HSE06 predicts that a (010) slab of vanadium dioxide (P-1) (5.0 Å film) has a maximum site-projected spin moment of 1.538 Bohr magnetons. HISS predicts that a (110) slab of MoZrO4 (I4_1/amd) (5.3 Å film) has a maximum site-projected spin moment of 1.466 Bohr magnetons. r2SCAN+D3(BJ)-ATM predicts that V5O12 (P1) has a maximum site-projected spin moment of 0.626 Bohr magnetons. HSE06 predicts that Pd6FeW (P4/mmm) has a maximum site-projected spin moment of 3.720 Bohr magnetons. WC gives a (110) slab of Cu2LaF6 (C2/m) (3.7 Å film) a maximum site-projected spin moment of 0.391 Bohr magnetons. TASK predicts that ReK3H6 (Fm-3m) has a maximum site-projected spin moment of 2.047 Bohr magnetons. HSEsol predicts that a (100) slab of GdRbTe4 (P4/nbm) (6.8 Å film) has a maximum site-projected spin moment of 7.093 Bohr magnetons. PBEsol+SOC gives the (010) surface of TiVO4 (P21/m) (5.5 Å film) a maximum site-projected spin moment of 0.939 Bohr magnetons and a magnitude of the largest atomic orbital magnetic moment of 0.016 Bohr magnetons. Hartree-Fock gives Rh_Sn in rock-salt tin telluride (Fm-3m) (1 in 16) a maximum site-projected spin moment of 1.135 Bohr magnetons. r2SCAN predicts that α-TeVO4 (P21/c) has a maximum site-projected spin moment of 0.820 Bohr magnetons. mTASK gives kaliochalcite (KH3Cu2S2O10) a maximum site-projected spin moment of 0.737 Bohr magnetons. PBEsol+SOC gives SrMn2Ge2 (Fmmm) (remark: doubtful: the result may owe much to the strain of another method's geometry) a maximum site-projected spin moment of 3.325 Bohr magnetons. r2SCAN+rVV10 gives an atomically thin sheet of Mn2PbI6 (C2/m) (1 layer) a maximum site-projected spin moment of 4.647 Bohr magnetons. PBEsol predicts that BiFeAl2O6 (R3) (remark: not the ground state) has a maximum site-projected spin moment of 3.869 Bohr magnetons. PBEsol+SOC gives a (101) slab of ZnNdAsO (P4/nmm) (3.6 Å film) a maximum site-projected spin moment of 2.851 Bohr magnetons and a magnitude of the largest atomic orbital magnetic moment of 1.695 Bohr magnetons. r2SCAN+rVV10 gives the (001) surface of MgFeF4 (C2/c) (3.6 Å film) a maximum site-projected spin moment of 3.523 Bohr magnetons. HSE06 predicts that the (010) surface of FeBi2F8 (C2/m) (3.7 Å film) has a maximum site-projected spin moment of 3.553 Bohr magnetons. LDA predicts that ReRb2Br6 (Fm-3m) (remark: not the ground state) has a maximum site-projected spin moment of 2.093 Bohr magnetons. r2SCAN gives Rb_Sr in SrH4N2 (Fddd) (1 in 4) a maximum site-projected spin moment of 0.120 Bohr magnetons. r2SCAN predicts that a (010) slab of sodium nickel oxide (Pmmn) (6.8 Å film) has a maximum site-projected spin moment of 0.883 Bohr magnetons. HSE06 gives Sb substituting for Mg (site 1 of 2) in MgS2O7 (P-1) (25% Sb) (remark: doubtful) a maximum site-projected spin moment of 0.329 Bohr magnetons. HSE06 predicts that a (100) slab of NiPdFe (I4mm) (3.9 Å film) (remark: doubtful: the result may have an error that comes from the set-up or the analysis) has a maximum site-projected spin moment of 3.568 Bohr magnetons. r2SCAN+D3(BJ) predicts that neutral V_Al in a sheet of AlGeTe3 (40-atom cell) has a maximum site-projected spin moment of 0.211 Bohr magnetons. r2SCAN+rVV10 gives sigma-nickel pyrophosphate (remark: not the ground state) a maximum site-projected spin moment of 1.732 Bohr magnetons. HSE06+D3(BJ) gives ULi2Br6 (P-31c) (remark: not the ground state) a maximum site-projected spin moment of 2.021 Bohr magnetons. PBEsol gives manganese hexafluorotitanate (R-3) a maximum site-projected spin moment of 4.288 Bohr magnetons. r2SCAN predicts that a (001) slab of CrAgSrTe3 (P2_1/m) (9.4 Å film) has a maximum site-projected spin moment of 3.572 Bohr magnetons. r2SCAN gives neutral Ti_i in TiMg6O8 (Fm-3m) (30-atom cell) a maximum site-projected spin moment of 1.086 Bohr magnetons. PBEsol gives a (110) slab of CoMnTiGe (F-43m) (4.1 Å film) a maximum site-projected spin moment of 2.041 Bohr magnetons. LDA gives ilmenite nickel titanate (R-3) (remark: not the ground state) a maximum site-projected spin moment of 1.461 Bohr magnetons. When it is measured, the ordered moment is 2.25 μB (ilmenite, for Ni). r2SCAN predicts that Sb_Se in CsHSe (R3m) (1 in 16) (remark: doubtful: the result may have an error that comes from the set-up or the analysis) has a maximum site-projected spin moment of 0.066 Bohr magnetons. optB86b-vdW+U gives a (001) slab of NiBa2N2 (I4/mmm) (18.9 Å film) a maximum site-projected spin moment of 1.272 Bohr magnetons.